Task: estimate the DFT (r2SCAN) result for an O atom (neighbours Ga at 1.84 Å (which has 4 O), Zn at 1.96 Å (4 O), In at 2.15 Å (4 O); 2.68 Å from the defect) at an O vacancy (charge +1; the missing O was bonded to 2 In and 1 Ga; nearest metals In at 1.1 Å, In at 2.4 Å, Ga at 2.9 Å, Ga at 3.3 Å and Zn at 3.7 Å) in amorphous InGaZnO4 quenched at 270 K/ps (remark: a learned potential made the glass; the structure isn't a minimum in HSE06; this form is never the stable one in HSE06).
Answer: atomic s spin population ρs in the PAW sphere 0.009 electrons and p component of the local spin magnetization in the PAW sphere 0.064 electrons